Computed values

With Stillinger-Weber (force field), we obtain for cadmium zinc selenide (Cd2ZnSe3) in I-4m2, #119 (-2% biaxial strain in the (001) plane) a volume of 25.4 Å³/atom.
Calculations on a sheet of niobium tin sulfide (NbSnS4) (+0.75% uniaxial strain in its plane, at right angles to a shortest lattice vector) with PBEsol yield a lattice constant a of 3.488 Å, a lattice constant b of 6.452 Å, a mean distance to the nearest neighbour of 2.485 Å, a height between the outermost atoms of 2.874 Å, a shortest distance from S to its first shell of neighbours of 2.462 Å and a longest distance from S to its first shell of neighbours of 2.630 Å.
Calculations on palladium nickel silicide (PdNiSi2) in Pm, #6 with PBEsol yield a formation energy of -0.58 eV/atom.
Calculations on cadmium gallium selenide in I-4, #82 (on the lattice of CdGa2S4) with MACE-MPA-0 (machine-learned potential) yield a shear modulus (Hill average) of 18.72 GPa, a Young's modulus (Hill average) of 51.06 GPa, an elastic constant C11 of 83.72 GPa, an elastic constant C12 of 47.35 GPa, an elastic constant C13 of 58.85 GPa and an elastic constant C33 of 66.59 GPa.
Calculations on GeTi2O6 in C2, #5 with PBE yield a volume of 18.1 Å³/atom.
With PBE, we obtain for intermetallic NbTaAl6 in C2/m, #12 (+1% biaxial strain in the (001) plane) a volume of 16.2 Å³/atom.
With LDA, we obtain for TaSSe in P63mc, #186 a density of states within about 0.2 eV of the Fermi level of 0.810 states/eV per atom.
Calculations on γ-TiFeH2 in Cmmm, #65 (-2.4% biaxial strain in the (001) plane) with PBE yield a magnetic moment of 0.00 μB/atom.
With r2SCAN+D3(BJ), we obtain for InBSb2 in R3m, #160 (at 2 GPa) a mean Fermi velocity of 8.005 10⁵ m/s.
With optB86b-vdW, we obtain for strontium zirconium nickel phosphide (SrZrNi4P4) in C2/m, #12 (-1.5% biaxial strain in the (100) plane, other dimensions held) a density of states within about 0.2 eV of the Fermi level of 0.312 states/eV per atom.
Calculations on strontium magnesium copper antimonide (SrMgCuSb2) in P3m1, #156 with RPBE yield a density of states within about 0.2 eV of the Fermi level of 0.487 states/eV per atom.
Calculations on Pb4SSe2Te in R3m (+0.5% biaxial strain in the (0001) plane) with PBE yield a volume of 30.7 Å³/atom.